First-principles data

r2SCAN+U (U by linear response) gives NaTiF4 (P21/c) (element: Ti) an E_g (r2SCAN+U, own U, V = 0) of 5.05 eV.